## rhombohedral O6 Sr1 Ta3 (R3m), Ba-on-Sr substitution, 1 out of 5
MS1 results
remark: doubtful: it includes the strain energy of another functional's geometry
energy of substitution: -0.02 eV

## hexagonal Ir3 Ru1 (P6_3/mmc), Ni-on-Ir substitution, 1 out of 18
r2SCAN results
energy of substitution: 0.17 eV